Calculated properties

- S substituting for Ir at the Σ5 (310)[001] symmetric tilt grain boundary in CsCl-type IrAl, one solute atom per 0.85 nm²: PBEsol (remark: not checked against measurements; the solute relaxes over 1 Å off that site) energy of the solute at its most stable segregation site minus that on a substitutional site in bulk IrAl -1.92 eV